DFT results

Calculations on an ordered monolayer of the amine C6H7N (R-NH2 → RNH2*, R = phenyl) on (111) face of bare gold (4.58 molecules per nm², 2 per cell) with optB88-vdW on rev-vdW-DF2 geometries (remark: not checked against measurements; noisy by about 0.05 eV; without the herringbone reconstruction) yield a φ (uncoated substrate) of 5.48 eV.
Calculations on an ordered monolayer of the alcohol C4H10O (R-OH → RO* + ½ H2, R = butyl) on (111) face of bare aluminum (3.63 molecules per nm², 1 per cell) with r²SCAN+rVV10 on rev-vdW-DF2 geometries (remark: not checked against measurements) yield a φ (uncoated substrate) of 4.17 eV.
With optB88-vdW on rev-vdW-DF2 geometries, we obtain for an ordered monolayer of the phosphonic acid C11H25O4P (R-PO(OH)2 → RPO3H* + ½ H2, R = 11-hydroxyundecyl) on (110) face of bare tantalum (3.72 molecules per nm², 2 per cell) (remark: not checked against measurements; noisy by about 0.05 eV) a φ (uncoated substrate) of 4.98 eV.
With r²SCAN+rVV10 on rev-vdW-DF2 geometries, we obtain for an ordered monolayer of the alcohol C12H26O (R-OH → RO* + ½ H2, R = dodecyl) on bare Ir(111) (5.24 molecules per nm², 1 per cell) (remark: not checked against measurements) a φ (uncoated substrate) of 5.64 eV.
With optB88-vdW on rev-vdW-DF2 geometries, we obtain for an ordered monolayer of the phosphonic acid C8H19O3P (R-PO(OH)2 → RPO3H* + ½ H2, R = octyl) on (110) face of bare copper (4.46 molecules per nm², 2 per cell) (remark: not checked against measurements; noisy by about 0.05 eV) a φ (uncoated substrate) of 4.75 eV.